## Bi_6 cluster on a 1T-SnS2 monolayer, lowest-energy structure found, unreacted with the surface
rev-vdW-DF2 results
remark: the same calculation in r2SCAN+rVV10 missed its lab check
energy released per atom on forming the adsorbed cluster from free gas-phase atoms (positive if exothermic): 2.45 eV
energy to split into supported clusters of 4 and 2 atoms: 1.28 eV
energy to split into supported clusters of 3 and 3 atoms: 1.14 eV